| Formula | Symmetry | Method | Remark | Result |
|---|---|---|---|---|
| Pnma Ca2Sn(001) on R-3c Al2O3(11-23), fit 2 | - | r²SCAN+rVV10 with HSE06 band edges | - | band offset VBM(Ca2Sn) − VBM(Al2O3) 5.34 eV; band offset CBM(Ca2Sn) − CBM(Al2O3) -2.48 eV |
| SrZrO3/PbSnO3 (substrate: SrZrO3(001)) | - | a dielectric-dependent hybrid with spin–orbit coupling | this method failed a lab check: barrier for electrons | band offset CBM(PbSnO3) − CBM(SrZrO3) -1.92 eV |
| Sr2MgTeO6 | C2/m | HSE06 | - | computed smallest direct gap 4.58 eV |
| Fm-3m Fe3Si(111) on P63mc CdS(10-10) | - | r²SCAN+rVV10 | - | minimum interfacial distance 2.26 Å; interface dipole potential step ΔV -1.00 eV |